DFT results

At the r2SCAN+U level, Bi17W3O34 in P1, triclinic shows a magnetisation μ_0M of 0.013 T. At the r2SCAN+rVV10 level, Rb3TlPu2Se6 in C2/m, monoclinic shows a magnetisation μ_0M of 0.24 T.